Computed values

an isolated pair of neutral As and Nb atoms, lowest electronic state found, spin-unrestricted by scalar-relativistic r2SCAN => number of spin-up minus spin-down electrons with the atoms 0.3 Å apart 2, number of spin-up minus spin-down electrons with the atoms 0.35 Å apart 2, number of spin-up minus spin-down electrons with the atoms 0.4 Å apart 2, number of spin-up minus spin-down electrons with the atoms 0.45 Å apart 2, number of spin-up minus spin-down electrons with the atoms 0.5 Å apart 0.00, number of spin-up minus spin-down electrons with the atoms 0.6 Å apart 0.00
an isolated pair of neutral Mg and Sr atoms, lowest electronic state found, spin-unrestricted by scalar-relativistic r2SCAN => number of spin-up minus spin-down electrons with the atoms 0.5 Å apart 0.00, number of spin-up minus spin-down electrons with the atoms 0.6 Å apart 2, number of spin-up minus spin-down electrons with the atoms 1.1 Å apart 2, number of spin-up minus spin-down electrons with the atoms 1.2 Å apart 2, number of spin-up minus spin-down electrons with the atoms 1.3 Å apart 2, number of spin-up minus spin-down electrons with the atoms 1.4 Å apart 2